Calculated properties

crystal & space group & system & method & remark & result \\
\hline
Ba2IrPdIn4 (010) surface & Amm2 & 9.0 Å thick film & PET-OMat-S (machine-learned potential) & - & surface energy γ 0.7 J m⁻² \\
HfNb4N5 & I4/m & (100) surface, 7.0 Å film & HISS & - & electron work function 3.1 eV \\
Pt3Sn4 & C2/m & - & mBEEF & - & electronic density of states near the Fermi level (within about 0.2 eV) 0.306 states/eV per atom \\
Sc5Cu4Al & - & thin (101)-oriented layer, film thickness ~13 Å, {510}-oriented with respect to the parent cubic axes, Pd in place of the outermost Cu & GAM & doubtful & electron work function 3.6 eV \\